Computed values

According to r2SCAN+rVV10, BF3 adsorbed on silanol-terminated α-quartz SiO2(0001), 9.7 geminal Si–OH nm⁻² (coverage 0.70 per nm², intact) has a shortest bond from adsorbate B to surface O of 1.62 Å, a closest H···F hydrogen-bonding contact, surface O-H as donor of 1.72 Å and a largest Δd(B-F) on adsorption of 0.078 Å. At the r²SCAN level, an O atom (neighbours Ga at 1.76 Å (which has 4 O), Zn at 1.96 Å (3 O), Zn at 1.97 Å (3 O); 2.61 Å from the defect) at an O vacancy holding two H (charge 0; as two H on metals; the missing O was bonded to 1 In and 3 Zn; nearest metals Zn at 1.9 Å, In at 2.0 Å, Zn at 2.1 Å, Zn at 2.9 Å and Zn at 3.1 Å) in low-density a-InGaZnO4 (ρ = 4.75 g/cm³) (remark: such values missed their lab check; a learned potential made the glass) shows a nuclear quadrupole coupling constant C_Q of ¹⁷O of -3.50 MHz and a quadrupole asymmetry parameter η of 0.53.